formula & system & method & remark & binding energy versus interstitial H 2.1 Å into amorphous Al2O3, positive if bound, EF at the center of the a-Al2O3 band gap [eV] \\
\hline
V_O–H complex near the a-Al2O3/a-SiO2 interface & distance from interface 1 into the amorphous Al2O3: 1.2 Å & DFT-HSE06 & one site in one model; a nearby site is lower; a lower state of another sort isn't counted; includes a wider rearrangement of the stack; a lower structure may be missing; not checked against measurements & 0.66 \\